DFT results

Q: What does r²SCAN+rVV10 give for Pb-doped orthorhombic Pbcn HfO2 with 3.12% of cation sites doped and charge-compensating O vacancies on 1.56% of O sites (σ = 0, single SQS configuration, Hf31PbO63)?
A: The average AIM (Bader) charge of Pb is 1.36 e, the average AIM (Bader) charge of Hf is 2.73 e and the average AIM (Bader) charge of O is -1.37 e.